Calculations on V<sub>6</sub>AuSi (Pm-3, cubic) with MACE-MPA-0 (machine-learned potential) yield an E<sub>form</sub> of -0.25 eV/atom. Calculations on HgSnS3 (R-3) with PBE+D3(BJ) yield a conduction-band effective mass of 0.09 m_0. With DFT-PBEsol, we obtain for GeSi2N4 (Imma) (-1.6% biaxial strain in the (001) plane) (remark: doubtful) a hole conductivity effective mass (directional harmonic mean) of 0.707 m_0. Calculations on CoNiSi4 (P4/mmm) with GFN1-xTB (tight binding) yield a volume of 14.2 Å3/atom. With DFT-PBEsol, we obtain for an ultrathin sheet of InAsS<sub>4</sub> (remark: doubtful: the average over energy may be far from the value at the Fermi level itself, and can even change the other way) an electronic DOS in a window of about ±0.2 eV centered on the Fermi energy of 0.403 states/eV per atom. With TPSS, we obtain for Sr3Ru2O7 (I4/mmm) a theoretical bandgap energy of 0.00 eV. Calculations on LaNi<sub>2</sub>BiSi (I4mm, tetragonal) with DFT-PBE yield a volume of 19.6 Å3/atom. With DFT-PBE, we obtain for MgZn<sub>4</sub>S<sub>3</sub>Se<sub>2</sub> (R3m, rhombohedral) (uniaxial [1-100] strain of +2.4%) a conduction-band effective mass of 0.15 m_0.